Calculated properties

When a nanosheet of Sb2SeTe2 (+2% in-plane biaxial strain) is calculated with HSE06@PBE, the calculated minimum direct energy gap is 1.206 eV.